Calculated properties

CsPt2Ga [R-3m], (0001) surface plane by PBE -> surface energy γ 0.27 J m⁻²
MgBeTe2 [I-42d] by r²SCAN+rVV10 -> calculated band gap Eg 2.47 eV
platinum ditelluride [Pbca] by r²SCAN+D4 -> crystallographic density Dx 8.76 g/cm3, ΔE vs. competing phases 142 meV/atom [experiment: PtTe2 (CdI2 type, P-3m1): density = 9.8 g/cm³ (single crystal, slightly Pt-deficient, trace S, hydrostatic weighing)]
GaAs containing 40% AlAs, grown at 900 °C at an anion share of 0.7 and doped with beryllium (10^19.5 cm⁻³) and tellurium (10^19.45 cm⁻³) by r²SCAN -> log₁₀ of the solute saturation concentration in cm⁻³ 20.52, supersaturation expressed as a chemical potential difference -0.259 eV
LaTiSbO6 [P312], hydrogen at an interstitial site by r²SCAN, against HSE06's band edges -> depth of the hydrogen interstitial donor level below the conduction band edge 0.70 eV, trap depth of the deepest defect level, relative to the nearest band edge 0.70 eV
LaZrN2 [I41/amd] by r2SCAN -> formation energy -1.59 eV per atom
BaCa(NO3)4 [I-4] by r2SCAN -> crystallographic density Dx 2.94 g/cm3, cohesive energy (E_coh) 4.33 eV per atom
Si with 5.7×10¹⁴ cm⁻³ As at +0.11% strain by effective-mass theory with HSE06 parameters and dopant level, in ionisation statistics -> temperature at which carriers freeze out 58.0 K
Sc3FeC4 [Immm], treated as non-magnetic by r2SCAN -> crystallographic density Dx 4.49 g/cm3, cohesive energy (E_coh) 6.38 eV per atom, total density of states (TDOS) at EF 0.384 per eV per atom
Rb4In2O3 [C2/m], (001) surface plane by HSE06, with the vacuum from r²SCAN+rVV10 -> HSE06 ionisation potential (IP) 2.60 eV, electron affinity (EA) from the HSE06 hybrid functional 1.48 eV
Ga3AlO6 [Pna2_1] by r2SCAN -> V/N 9.9 Å³/atom
NiZrS2 [P2/m] by r2SCAN -> total magnetic moment per atom 0.00 Bohr magnetons per atom
Li2BaPd2 [I4/mmm] by r2SCAN -> V/N 21.4 Å³/atom
cubic perovskite cesium strontium bromide by r²SCAN with spin-orbit coupling, ΔSCF scaled to measurement -> Bi³⁺ ¹S_0 → ³P_1 absorption energy 3.40 eV
LaCuGa [Pnma] by PBEsol -> total magnetic moment per atom 0.00 Bohr magnetons per atom
SmLu2Pd2 [R3] by r2SCAN -> formation energy -0.74 eV per atom